an O vacancy near the interface of amorphous Al2O3 on bixbyite In2O3(001), 0.0 Å into the amorphous Al2O3 from interface 2, at a site bonded to 2 Al + 2 In | HISS (remark: one site in one model; shallow levels aren't counted; the defect moves or rebonds away from this site; includes a wider rearrangement of the stack; a lower structure may be missing) | net charge of the most stable defect state at E$_F$ − E$_V$ = 0 in bixbyite In$_2$O$_3$ 2 e | stable charge state with the Fermi level at the conduction band minimum of bixbyite In$_2$O$_3$ 0.00 e